| Crystal | Symmetry | Method | G [GPa] | Modulus of elasticity [GPa] |
|---|---|---|---|---|
| HfMnSi | Pnma, No. 62 | r2SCAN meta-GGA | 105 | 251 |